At the r2SCAN level, Pt3Ga2Ge (P21/m) shows a 4s orbital population per Ge atom (occupied states) of 1.5, an occupied Ge 4s band center relative to the Fermi level of -9.09 eV, a 4p orbital population per Ge atom (occupied states) of 2.6 and an occupied Ge 4p band center relative to the Fermi level of -4.57 eV.